Computed values

[DFT-r2SCAN] reduced-density amorphous InGaZnO₄ (ρ = 4.75 g cm⁻³), In atom (neighbours O at 2.01, 2.05, 2.06 and 2.06 Å; nearest metal Ga at 3.16 Å; 3.16 Å from the defect) at an O vacancy (charge +1; the missing O was bonded to 1 In and 1 Ga; nearest metals Ga at 1.9 Å, In at 1.9 Å, In at 3.2 Å, Zn at 3.5 Å and Zn at 3.9 Å) (remark: not checked against measurements; a learned potential made the glass; this method's Ga and In couplings were 30 to 70% too small in two measured radicals; the isotropic part lacks core polarization; this form is never the stable one in HSE06): isotropic hyperfine constant A_iso of ¹¹⁵In = -22.0 MHz, smallest-magnitude eigenvalue of the In-115 hyperfine matrix = -21.3 MHz, second-strongest principal hyperfine coupling to the indium-115 nucleus = -21.8 MHz, largest-magnitude principal value of the ¹¹⁵In hyperfine tensor = -22.9 MHz
[PBE0-D3(BJ)] the gas-phase reaction V(OMe)4 → VH(OMe)3 + HCHO (remark: not checked against measurements; the saddle lies below the separated products): ΔH^‡(298 K), single step = 226.0 kJ/mol, molar entropy of activation for one step at 298 K and 1 bar = -3 J/(mol K)
[DD-PBE0 on HSE06 geometries] baddeleyite-type HfO₂, F substitutional on O complexed with a F substitutional on O, charge -1, spin 1/2, on the O site with 3 Hf at a mean 2.08 Å and the O site with 3 Hf at a mean 2.08 Å, about C1 symmetry, nucleus: Hf with 5 O at 2.05 to 2.60 Å and 1 F at 2.23 Å, with the most spin (remark: hardly checked against measurements for such a metal; the orbital term is left out, and may be large; the isotropic part lacks core polarization): ¹⁷⁷Hf isotropic hyperfine parameter a_iso = 136 MHz, axial part (A∥ − A_iso)/2 of the ¹⁷⁷Hf hyperfine tensor = -6.36 MHz
[r2SCAN+rVV10] S/Al(110) with 13.3 S atoms nm⁻² adsorbed on the originally clean surface, simulation cell with a 0.90 nm² cross-section parallel to the surface (remark: a rebuilt layer, which a real surface needn't reach; this method missed its lab check on level shifts): work function = 4.63 eV, Φ(modified) − Φ(unmodified) = 0.45 eV
[PBE0-D3(BJ)] gas-phase reaction Zr(MeCp)2Me(OMe) → Zr(MeCp)2Me + OMe (remark: not checked against measurements): bond dissociation enthalpy at 298 K = 403.2 kJ/mol, entropy change of the reaction at 298 K and 1 bar = 185 J/(mol K)
[rev-vdW-DF2] Ru(CO)₂ adsorbed on the Ru(0001) surface (remark: this method missed its lab check): ΔEf [Ru(s), CH₄(g), H₂O(g), H₂(g) reference] = 2.80 eV
[B2GP-PLYP-D3(BJ)//ωB97X-D3(BJ)] gas-phase ion-pair process e⁻ + ZrO(OH)₂ → ZrO(OH)⁺ + OH⁻ + e⁻ (remark: not checked against measurements): thermochemical onset at 0 K = 10.16 eV
[transition-state theory on optB88-vdW//r2SCAN+rVV10] TiN(111), with a full layer of O in the places of the next N, and H on one O in three, reaction O-H* + MoOF4 → O-MoOF3* + HF, 0.93 nm² cell, gas at 10 Pa (remark: not checked against measurements; with estimated vibrations): Arrhenius activation energy of the gaseous product's desorption step, 250 °C = 0.55 eV, base-10 logarithm of the product desorption rate constant in s⁻¹ at 250 °C = 10.8